Calculations on Ga4TeSe3 (space group P63mc) (at 300 K) with r2SCAN+rVV10 yield a lattice thermal conductivity along the a axis within a single 100 nm grain of 9.0 W/(m·K), a b-axis lattice thermal conductivity of a single 100 nm grain of 9.0 W/(m·K) and a c-axis κ_ph within one 100 nm crystallite of 0.34 W/(m·K). Calculations on monoclinic Na2FeF5 (space group C2/c) with r2SCAN+U yield a one-dimensional rms displacement of Na atoms at 0 K of 0.067 Å, a one-dimensional rms displacement of Fe atoms at 0 K of 0.043 Å and a one-dimensional rms displacement of F atoms at 0 K of 0.069 Å. With r2SCAN+rVV10, we obtain for CaFe2O4-type BaDy2S4 (remark: without LO-TO splitting) a maximum zone-center phonon frequency (no LO-TO splitting) of 332 cm-1. With r2SCAN with spin–orbit coupling, we obtain for NdPdAs (space group P63/mmc) (remark: The undoped crystal's own electrons and holes change the coefficient by 10 μV/K or more up to 10²⁰ per cm³ at 300 K, up to 10²¹ at 600 K and up to 10²¹ at 900 K, and the second set's often at heavier doping and lower temperature too. Those values, of which some even have their sign reversed, hang on the overlap, and on giving electrons and holes the same relaxation time. r2SCAN can close a real gap. In the DFT code and without spin-orbit coupling, HSE06 gives these bands no gap) a Seebeck tensor component S_aa at 300 K without doping of -2 uV/K, a Seebeck tensor component S_aa at 600 K without doping of 0 uV/K, a Seebeck tensor component S_aa at 900 K without doping of 3 uV/K, a thermoelectric power of the undoped crystal parallel to the c axis at 300 K of -47 uV/K, a thermoelectric power of the undoped crystal parallel to the c axis at 600 K of -86 uV/K and a thermoelectric power of the undoped crystal parallel to the c axis at 900 K of -112 uV/K.